crystal; symmetry; system; functional; remark; result; experimental value
KNaTl2O2; Cm; (010) surface, 5.3 Å film; r²SCAN; -; electron affinity (EA) 2.4 eV; -
Sb₆SSe₃Te₅; #8; freestanding sheet, layer number N = 1; SevenNet-0+D3(BJ) (machine-learned potential); -; cleaving energy 0.4 J/m2; -
Rh₂Pt₅; #12; (001) facet, 12.2 Å slab; r²SCAN; -; E_vac − E_F 5.3 eV; -
Pd₃NiSe₄; #84; V_Ni⁰, 32 atoms per supercell, pure elements as reference; HSE06; doubtful: it includes the strain energy of another functional's geometry; energy of formation 2.9 eV; -
orthorhombic WP₂; -; Zn_W, site fraction 1/12; PBEsol; -; substitutional energy 3.0 eV; -
Zr₂B; #160; (11-20) facet, 4.8 Å slab; r²SCAN; doubtful: the cells may differ in a second way, such as a distortion that only some of them made, so their differences needn't come from the stated change; specific surface energy 2.1 J/m2; -
ordered In₀.₁₂₅Ga₀.₆₂₅Al₀.₂₅As; #5; -; PET-OMat-S (machine-learned potential); -; formation enthalpy -0.3 eV per atom; -
MgBi₂F₁₂; #2; -; r²SCAN+D3(BJ); -; volume 14 Å³ per atom; -
B2 IrAl; #221; Ir-site vanadium, site fraction 1/16; AM05; doubtful: it includes the strain energy of another functional's geometry; substitutional energy 1.5 eV; -
VTlF₂; #166; (11-20) facet, 6.5 Å slab; HSEsol; -; largest local spin magnetic moment μ_spin 2.401 Bohr magnetons; -
Ge₂Si₅C₅Sn₂; #160; In_Ge (site 2 of 2), site fraction 1/6; optPBE-vdW; -; average DOS within approximately ±0.4 eV of the Fermi level 0.166 states/eV per atom; -
tetragonal CeC₂; #139; (110) facet, 15.7 Å slab; PBEsol; -; specific surface energy 0.8 J/m2; -
ordered Mg₀.₄Cd₀.₆S₀.₈Te₀.₂; #160; (11-20) facet, 8.3 Å slab; HSE06; -; "average nearest-neighbor distance 2.476 angstrom; geometric slab thickness excluding atomic radii 7.420 angstrom; shortest interatomic distance d_min 2.376 angstrom"; -
NiCuS₄; #15; freestanding sheet, layer number N = 1; TM; doubtful: it includes the strain energy of another functional's geometry; formation enthalpy -0.1 eV per atom; -
LaTlI; #164; freestanding sheet, layer number N = 1; SevenNet-0+D3(BJ) (machine-learned potential); -; cleaving energy 0.2 J/m2; -
In4GaAl2As7; Cm; neutral As vacancy (site 4 of 7), 42-atom cell; HISS; -; largest local spin magnetic moment μ_spin 0.162 Bohr magnetons; -
La₂Zn₂In; #127; (100) facet, 7.2 Å slab; N12; -; E_vac − E_F 2.3 eV; -
wurtzite GaP; #186; (11-20) facet, 7.7 Å slab; r²SCAN; -; electron affinity (EA) 3.7 eV; GaP (cubic, F-43m): electron affinity 4 eV
YPd₂Si₂; #139; -; PBEsol; -; average DOS within approximately ±0.2 eV of the Fermi level 0.509 states/eV per atom; -
ordered Ba₀.₅Sr₁.₅Zn; #99; K_Sr (13-fold site), site fraction 1/12; PBEsol; -; average DOS within approximately ±0.4 eV of the Fermi level 0.916 states/eV per atom; -
InGeTe₃; -; P_Te in a sheet, 4.17% P doping; HSE06; -; "calculated largest E_g near the Fermi energy 1.508 eV; calculated highest occupied to lowest unoccupied eigenvalue gap 0.000 eV"; -
CuAuSn; #216; -; r²SCAN; -; average DOS within approximately ±0.4 eV of the Fermi level 0.336 states/eV per atom; -
Zn2TiO4; P4322; Mn substituting for Zn (4-fold site), 1 in 8; HSE06; -; "calculated largest E_g near the Fermi energy 3.505 eV; calculated highest occupied to lowest unoccupied eigenvalue gap 3.505 eV; net magnetic moment of the simulation cell (spin only) 5 Bohr magnetons; largest local spin magnetic moment μ_spin 4.257 Bohr magnetons"; undoped Zn2TiO4 (cubic inverse spinel, Fd-3m): optical gap 3.56 eV (direct Tauc plot, phase assigned within multiphase powder, diffuse reflectance Tauc plot)
WSnS3Te; Imm2; (110) surface, 10.5 Å film; HSE06; doubtful: this k-mesh is coarse for a metal; E_vac − E_F 5.2 eV; -
ordered In₀.₂Al₀.₈As₀.₂Sb₀.₈; #160; (11-20) facet, 4.3 Å slab; PBEsol; -; electron affinity (EA) 3.8 eV; -
Ti₂PdSiGe; #26; -; PBEsol; -; formation enthalpy -0.8 eV per atom; -
GaSiO₃; #162; (11-20) facet, 4.7 Å slab; PBEsol; doubtful: the cells may differ in a second way, such as a distortion that only some of them made, so their differences needn't come from the stated change; calculated E_g^dir 3.247 eV; -
Ca₂Mg₅As₃N₂; #139; V_Ca⁰, 24 atoms per supercell, pure elements as reference; SG4; doubtful: it includes the strain energy of another functional's geometry; energy of formation 5.0 eV; -
MgTi₃Co₄; #166; Ru_Co (next to 6 Co, 1 Mg and 7 Ti), site fraction 1/16; PBEsol; -; "average DOS within approximately ±0.4 eV of the Fermi level 0.755 states/eV per atom; spin polarization near the Fermi level 19.14 %; net magnetic moment of the simulation cell (spin only) 5.804 Bohr magnetons; largest local spin magnetic moment μ_spin 0.588 Bohr magnetons"; -
Co2Ni2InSb; P-6m2; -; r²SCAN; "not the ground state; doubtful"; bulk modulus 144 GPa; -
Fe₃RuZn₁₂; #38; -; HSE06; not the ground state; calculated energy gap 0.0 eV; -
V₃N₂; #167; -; PET-OMAD-S (machine-learned potential); -; minimum optical phonon frequency ω_min at the Γ point (imaginary modes negative) 173.7 cm^-1; -